{"formula": "rock-salt TiN", "sg": "Fm-3m", "xc": "r2SCAN", "calculated Eg [eV]": 0.0, "observed": "band gap 0 eV (rock-salt (B1), a metal, no gap)"}
{"formula": "filled skutterudite CeOs4P12", "xc": "r2SCAN", "calculated Eg [eV]": 0.2, "observed": "optical gap 0.3 eV (filled skutterudite, optical)"}
{"formula": "4Hb-TaS2", "xc": "r2SCAN+rVV10", "calculated Eg [eV]": 0.0}
{"formula": "lizardite (Mg3Si2O5(OH)4)", "sg": "P31m", "xc": "r2SCAN+rVV10", "calculated Eg [eV]": 5.0}